Computed values

With HSE06 on r2SCAN geometries, we obtain for a Ga atom (bonded to 5 O; 3.77 Å from the defect) at interstitial H (charge -1; as a hydroxyl; nearest metals Zn at 2.5 Å, Zn at 2.5 Å, In at 2.6 Å, Ga at 2.7 Å and Ga at 2.9 Å) in amorphous InGaZnO4 of low density (5.53 g/cm³) (remark: such values missed their lab check; a learned potential made the glass; metals trap two of the electrons, and in HSE06 such forms are almost never as stable as charge +1) a ⁷¹Ga NMR quadrupolar coupling parameter C_Q of 21.1 MHz.